DFT results

Calculations on the (10-10) surface of ZrN (space group P-6m2) with r2SCAN+rVV10 yield a surface energy σ of 1.3 J m-2. With DFT (r2SCAN), we obtain for the (110) surface of antiperovskite Sr3PbO (space group Pm-3m) a surface energy σ of 0.7 J m-2.